First-principles data

According to HSE06 on r2SCAN geometries, a Zn atom (bonded to 4 O; to 5 O without the defect; 3.71 Å from the defect) at an O vacancy (charge 0; the missing O was bonded to 1 In, 1 Ga and 1 Zn; nearest metals Zn at 1.3 Å, Ga at 2.0 Å, In at 2.4 Å, Ga at 3.2 Å and Ga at 3.5 Å) in amorphous InGaZnO<sub>4</sub> quenched at 270 K/ps (remark: such values missed their lab check; a learned potential made the glass) has a C_Q(⁶⁷Zn) of -19.9 MHz.